{"compound": "La2MnGaO6", "space_group": "P21/c", "method": "PBE", "largest atomic moment [μB]": 3.12, "magnetisation [T]": 0.00, "lead of parallel spins over the best other order [meV per magnetic atom]": -7}
{"compound": "In₄Sn₃O₁₂", "space_group": "P1̄", "method": "r²SCAN", "bulk modulus [GPa]": 183}